compound, case, method, remark, electron work function [eV]
VMoS₂Se₂, freestanding sheet, DFT-PBE, doubtful, 4.85